DFT results

Task: estimate the r2SCAN result for ordered Li3Sb0.5As0.5 (space group Amm2).
Answer: hole effective mass (harmonic mean over directions) 0.482 mₑ